a parallel bilayer of WS2 sliding from AbA BcB to AbA CaC stacking, under a vertical pressure of 0.5 GPa, sites lettered from the bottom, anions in capitals by optB86b-vdW (remark: not checked against measurements; sensitive to the choice of valence shells) -> energy per unit length of a shear soliton (FK model) 1.062 eV/nm, tensile domain wall energy (Frenkel-Kontorova model) 1.688 eV/nm, tensile domain wall width (Frenkel-Kontorova model) 6.26 nm